When ZnFeSiO$_4$ (space group No. 74) is calculated with r²SCAN+U, the maximum local magnetic moment is 3.49 μB, the μ_0M_s is 0.00 T and the ferromagnetic stabilization energy relative to the lowest competing magnetic order is -12 meV per magnetic atom.